Calculated properties

PBEsol+DMFT gives the point defect V_Hf⁰ in trigonal Ba₃Hf₂MnO₉ (P-3m1) (calculated in a cell of 30 atoms) a largest lasting moment of a d shell in the paramagnet of 2.915 μB and a largest instantaneous moment of a d shell of 3.153 μB.
r2SCAN meta-GGA predicts that N substituting for C (next to 3 Mo and 1 Ta) in TaMoSiC3 (P3m1) (1 in 12) has a lattice constant a of 3.175 Å, a lattice constant c of 8.466 Å, a mean distance from the doped site to its 4 nearest neighbours of 2.016 Å and a change in volume per atom of -0.570 %.
PBEsol+DMFT predicts that the point defect In_Al (next to 6 Al and 8 Fe) in tetragonal Fe₂NiAl₃ (P4/mmm) (substituted fraction x = 1/12) has a largest lasting moment of a d shell in the paramagnet of 0.491 μB and a largest instantaneous moment of a d shell of 1.698 μB.
r2SCAN meta-GGA predicts that orthorhombic HfFe₂Ni₃ (Imm2) has a volume of 12.7 Å³ per atom.